Computed values

Q: What does HSE06-D3(BJ)//r²SCAN+rVV10 with a CCSD(T) cluster correction give for the reaction Si-O-H* + SiCl4 → Si-O-SiCl3* + HCl (next cycle's ligand exchange; following O-H* + SiCl4 → O-SiCl3* + HCl and then O-SiCl3* + H2O → O-SiCl2(OH)* + HCl and then O-SiCl2(OH)* + H2O → O-SiCl(OH)2* + HCl and then O-SiCl(OH)2* + H2O → O-Si(OH)3* + HCl; the grafted Si is bonded to one O of the surface) on α-cristobalite SiO2(101) with 4.9 single silanols per nm² (1.63 nm² cell) (remark: not checked against measurements)?
A: The binding energy of the reactant to the surface (negative if bound) is -0.50 eV, the net energy change from isolated reactants to isolated products is -0.33 eV, the energy of the adsorbed products relative to the separated reactants, prior to desorption is -0.67 eV and the ΔE for desorption of the volatile product is 0.34 eV.